At the optB88-vdW//rev-vdW-DF2 level, H* on Ir(111) with 5.8 pre-adsorbed CH₃C* per nm² (lateral cell area: 1.03 nm²) (remark: the same calculation in rev-vdW-DF2 missed its lab check on clean surfaces) shows a formation energy referenced to gas-phase H₂ of -0.37 eV and a coverage-induced change in adsorption energy from the clean surface (positive if weaker) of 0.10 eV.
According to r2SCAN with HSE06 band edges + a hydrogenic model with r2SCAN's band mass, a potassium interstitial defect in anatase TiO₂ (remark: a lower state may be missing; the host's gap is unsure) has a donor level (+/0) above E_v of 3.63 eV and a donor level (+/0) below E_c of 0.00 eV.
According to r2SCAN-D4/SMD//B3LYP-D4, silicon–hydrogen bond hydrolysis by liquid water for silicon modeled as a SiH₂(SiH₃)-H cluster (+3 explicit H2O, pure H2O, direct, no adduct) (remark: this method missed its lab check) has an overall free-energy barrier ΔG‡ (25 °C, largest climb from the reactants or any earlier minimum) of 111.9 kJ mol⁻¹ and a log10(k_Eyring/s⁻¹) per bond at 25 °C in pure water of -6.8.
According to HISS, a boron interstitial defect in monoclinic HfO₂ (M_tot = 0 μ_B at q = +3, M_tot = 1 μ_B at q = +2, metastable state at q = +3) (remark: one charge is never the lowest (negative U)) has a mass-weighted structural difference ΔQ = (Σ m_i ΔR_i²)^½ between charge states +3 and +2 of 3.21 amu^½ Å and a largest atomic displacement between the +3 and +2 charge states of 0.45 Å.
At the LDA level, Sc-substituted anatase TiO₂ with 2 Sc on the Ti sublattice and 1 vacancy on the O sublattice per 12 f.u. (lowest-energy configuration found, zero stress, space group P1, axes of the ideal anatase cell with a ≤ b) (remark: not checked against measurements; includes local shifts around the defects) shows a mean polar off-centring of titanium along the a axis of 0.008 Å, a mean Ti polar displacement along the b axis of 0.010 Å and a site-averaged Ti polar displacement δ_c of 0.013 Å.
At the r2SCAN+rVV10//rev-vdW-DF2 level, COOH* → CO* + OH* on Al-terminated θ-CuAl₂(001) (remark: the same calculation in rev-vdW-DF2 missed its lab check) shows a reaction barrier measured from the adsorbed reactant of 0.55 eV.
According to PBEsol, off-center O on Si's site in TiSi2 (Cmcm) (the 4c Si site whose nearest neighbor is Si at 2.51 Å) (remark: not checked against measurements) has a defect formation energy relative to the lowest-energy O site at the Ti-rich limit where a native defect becomes spontaneous of 0.32 eV, a defect formation energy relative to the lowest-energy O site at the Si-rich limit where a native defect becomes spontaneous of 1.70 eV and a defect formation energy relative to the lowest-energy O site, with chemical potentials halfway between their extremes of 0.32 eV.
According to r2SCAN+rVV10, the ligand transfer F* + TiCl4 → Cl* + TiFCl3, which hands Cl to a top Al atom (originally bonded to 3 O and 3 F) on α-Al₂O₃(0001) slab with a fluorinated surface holding 15.3 F per nm² (A = 1.37 nm² per surface cell) (remark: this method missed its lab check on barriers; a surface atom is also pulled from its site) has a reaction barrier with respect to the adsorbed reactant of 2.49 eV, a transition-state energy relative to the separated reactants of 2.15 eV and a reverse barrier from the adsorbed products of 0.71 eV.